Simulation summary

Crystal & System & Method & Remark & Result \\
\hline
α-quartz SiO2(10-10) with 7.6 vicinal silanols per nm² & C atom (bonded to 3 H and Al; C-Al 1.95 Å) of intact adsorbed AlMe2Cl, coverage 0.76 per nm² & r²SCAN on r²SCAN+rVV10 geometries & - & ground-state q$_{Bader}$(C) -0.73 e; net Bader charge of the core-ionized carbon atom, core-hole charge included -1.38 e; core-hole-induced increase in the adsorbate's Bader electron count (overestimates CT) 0.07 \\
clean Pt(111) & C atom (in CO; bonded to O, and to 2 Pt of the surface) of the adsorbed product of the step CoCp(CO)2 → Co(C5H5)(CO)* + CO*, surface coverage 0.94 nm⁻² & r²SCAN on r²SCAN+rVV10 geometries & not fully relaxed in its magnetic state; the product may have lower forms & ground-state q$_{Bader}$(C) 0.96 e; net Bader charge of the core-ionized carbon atom, core-hole charge included 0.22 e; core-hole-induced increase in the adsorbate's Bader electron count (overestimates CT) 1.18 \\
monoclinic ZrO$_2$ with a fluorinated (001) face carrying bridging fluorine at an areal density of 7.5 nm⁻² & C atom (in C3H9Si; bonded to 3 H and Si; C-Si 1.86 Å; one of 2 alike) of reacted SiMe3Cl (split into C3H9Si (on O) and Cl (on Zr)), surface coverage 0.93 nm⁻² & r²SCAN on r²SCAN+rVV10 geometries & other products may be lower & ground-state q$_{Bader}$(C) -0.73 e; net Bader charge of the core-ionized carbon atom, core-hole charge included -1.42 e; core-hole-induced increase in the adsorbate's Bader electron count (overestimates CT) 0.13 \\
diamond(100)-2×1, clean, symmetric-dimer model & C atom (in C5H7O2; bonded to 3 H and C; one of 2 alike) of reacted acetylacetone (enol) (split into C5H7O2 (on C) and H (on C)), surface coverage 0.99 nm⁻² & r²SCAN on r²SCAN+rVV10 geometries & other products may be lower & ground-state q$_{Bader}$(C) 0.01 e; net Bader charge of the core-ionized carbon atom, core-hole charge included -1.14 e; core-hole-induced increase in the adsorbate's Bader electron count (overestimates CT) 0.31 \\
hydroxyl-terminated hexagonal La$_2$O$_3$(0001) with a surface OH density of 10.0 nm⁻² & C atom (in CHO2; bonded to H and 2 O) of reacted HCOOH (split into CHO2 (on La) and H (on O)), surface coverage 0.83 nm⁻² & r²SCAN on r²SCAN+rVV10 geometries & one of several forms of this termination; the surface is metastable, as it has a lower form; other products may be lower & ground-state q$_{Bader}$(C) 1.67 e \\
clean Co(0001) & C atom (in CH3; bonded to 3 H, and to 3 Co of the surface) of reacted AlHMe2 (split into CH3Al (on Co), H (on Co) and CH3 (on Co)), surface coverage 1.19 nm⁻² & r²SCAN on r²SCAN+rVV10 geometries & other products may be lower & ground-state q$_{Bader}$(C) -0.45 e; net Bader charge of the core-ionized carbon atom, core-hole charge included -1.24 e; core-hole-induced increase in the adsorbate's Bader electron count (overestimates CT) 0.64 \\
clean β-Si$_3$N$_4$(0001) surface & C atom (bonded to 2 H, N and C; C-N 1.50 Å, C-C 1.52 Å) of intact adsorbed Hf(NEtMe)4, surface coverage 0.67 nm⁻² & r²SCAN on r²SCAN+rVV10 geometries & the surface is metastable, as it has a lower form; partly dissociated, with a bond stretched by over 18% & ground-state q$_{Bader}$(C) 0.29 e; net Bader charge of the core-ionized carbon atom, core-hole charge included -0.77 e; core-hole-induced increase in the adsorbate's Bader electron count (overestimates CT) 0.17 \\
bare (11$\bar{2}$0) face of 4H-SiC & C atom (bonded to H and 2 C; one of 2 alike) of intact adsorbed aniline, surface coverage 0.93 nm⁻² & r²SCAN on r²SCAN+rVV10 geometries & - & ground-state q$_{Bader}$(C) -0.10 e; net Bader charge of the core-ionized carbon atom, core-hole charge included -1.23 e; core-hole-induced increase in the adsorbate's Bader electron count (overestimates CT) 0.38; range (max − min) of C 1s shifts over like atoms in the initial-state approximation 0.12 eV \\
bare r-SnO$_2$(110) (rutile phase) & C atom (in C5HF6O2; bonded to O and 2 C; one of 2 alike) of reacted hexafluoroacetylacetone (enol) (split into C5HF6O2 (on Sn) and H (on O)), surface coverage 0.78 nm⁻² & r²SCAN on r²SCAN+rVV10 geometries & other products may be lower; less sure, as electrons probably drifted into a level that the hole pulls down & net Bader charge of the core-ionized carbon atom, core-hole charge included -0.28 e; core-hole-induced increase in the adsorbate's Bader electron count (overestimates CT) 0.30 \\
hydroxylated α-Al$_2$O$_3$ (0001) facet with bridge-bonded OH at a surface concentration of 15.3/nm² & C atom (bonded to 2 H, N and C) of intact adsorbed AlH3(NEtMe2), surface coverage 0.73 nm⁻² & r²SCAN on r²SCAN+rVV10 geometries & - & ground-state q$_{Bader}$(C) 0.30 e; net Bader charge of the core-ionized carbon atom, core-hole charge included -0.78 e; core-hole-induced increase in the adsorbate's Bader electron count (overestimates CT) 0.07 \\
hydroxylated monoclinic HfO2(-111), with 2.3 terminal OH and 2.3 bridging OH per nm² & C atom (bonded to H, 2 C and Ru; one of 5 alike) of intact adsorbed RuCpEt(CO)2, coverage 0.76 per nm² & r²SCAN on r²SCAN+rVV10 geometries & - & ground-state q$_{Bader}$(C) -0.09 e; net Bader charge of the core-ionized carbon atom, core-hole charge included -1.25 e; core-hole-induced increase in the adsorbate's Bader electron count (overestimates CT) 0.09; range (max − min) of C 1s shifts over like atoms in the initial-state approximation 0.30 eV \\
clean Ir(111) & C atom (in C3NiO3; bonded to O and Ni, and to Ir of the surface; one of 2 alike) of the adsorbed product of the step Ni(CO)4 → Ni(CO)3* + CO*, surface coverage 0.98 nm⁻² & r²SCAN on r²SCAN+rVV10 geometries & the product may have lower forms & ground-state q$_{Bader}$(C) 0.88 e; net Bader charge of the core-ionized carbon atom, core-hole charge included 0.17 e; core-hole-induced increase in the adsorbate's Bader electron count (overestimates CT) 1.07 \\